{"formula": "amorphous Al2O3 with 7.2 OH per nm²", "case": "MoCl5 adsorbed on a full inhibitor layer of acetylacetone (enol) (bound by Hacac + OH* → C5H7O2* + H2O; 3.6 per nm²), 1.11 nm² cell", "xc": "r²SCAN+rVV10", "remark": "not checked against measurements; one patch of a glass that a learned potential made; the adsorbed precursor is ionized, so this holds only at about one per cell; the slab has a lower form", "molecular ΔE_ads (negative for binding) [eV]": -0.91}
{"formula": "bare Ta(110)", "case": "MoCl5 adsorbed, 1.23 nm² cell", "xc": "rev-vdW-DF2//r²SCAN+rVV10", "remark": "this method missed its lab check on desorption; a lower, reacted state exists", "molecular ΔE_ads (negative for binding) [eV]": -7.77}